Calculated properties

Task: estimate the HSE06+D3 result for a neutral S self-interstitial (S_i) in BSF in P2_1/m (simulation box of 24 atoms).
Answer: calculated widest gap near the Fermi level 4.045 eV and calculated gap between filled and empty levels 4.045 eV

Task: estimate the LDA result for a Te-on-S substitution (Te_S) (4-fold site) in AgAlS2 in P3m1 (with 5.56% tellurium).
Answer: calculated widest gap near the Fermi level 1.196 eV and calculated gap between filled and empty levels 1.196 eV
Experimentally, undoped AgAlS2 (chalcopyrite, I-42d) has a band gap of 3.13 eV.

Q: What does HSE06 give for the neutral Cu interstitial (Cu_i) in Sr2MgS3 in P-3m1 (simulation box of 24 atoms)?
A: The calculated widest gap near the Fermi level is 2.965 eV and the calculated gap between filled and empty levels is 0.000 eV.

Q: What does HSE06 give for ThFeH6 in R-3m?
A: The calculated widest gap near the Fermi level is 3.414 eV and the calculated gap between filled and empty levels is 3.414 eV.

Task: estimate the DD-r²SCANH result for MgNiP2O7 in C2.
Answer: calculated widest gap near the Fermi level 7.883 eV, calculated gap between filled and empty levels 7.883 eV and largest spin moment on one atom 1.818 μB

Q: What does DD-RSH-CAM give for Na2ZnO2 in P2_1/c?
A: The calculated widest gap near the Fermi level is 5.008 eV and the calculated gap between filled and empty levels is 5.008 eV.

Q: What does HSE06 give for a neutral Se vacancy (site 1 of 2) in Cu2ZnSiSe3Te in Cm (32-atom cell)?
A: The calculated widest gap near the Fermi level is 1.343 eV and the calculated gap between filled and empty levels is 1.343 eV.

Task: estimate the HSE06 result for a S-on-Se substitution (S_Se) (site 2 of 3) in CdZn5Se3Te3 in Cm (1 in every 9 substituted).
Answer: calculated widest gap near the Fermi level 1.851 eV and calculated gap between filled and empty levels 1.851 eV

Task: estimate the HSE06 result for a Rh-on-Re substitution (Rh_Re) in ReSTe in F-43m (1 in every 16 substituted).
Answer: calculated widest gap near the Fermi level 0.410 eV and calculated gap between filled and empty levels 0.410 eV

Task: estimate the GW (G0W0 from r²SCAN) result for a Ca-on-Cd substitution (Ca_Cd) in cadmoselite (CdSe) (1 in every 18 substituted).
Answer: calculated widest gap near the Fermi level 1.491 eV and calculated gap between filled and empty levels 1.491 eV
Measurements on undoped CdSe (hexagonal, P63mc) find a band gap of 1.75 eV (293 K).

Task: estimate the HSE06 result for a Br-on-O substitution (Br_O) in GeO in Pca2_1 (1 in every 16 substituted).
Answer: calculated widest gap near the Fermi level 0.933 eV, calculated gap between filled and empty levels 0.933 eV, net spin moment of the cell 1 μB and largest spin moment on one atom 0.114 μB

Q: What does rSCAN give for Na2AcYSe4 in P2/m?
A: The calculated widest gap near the Fermi level is 2.463 eV and the calculated gap between filled and empty levels is 2.463 eV.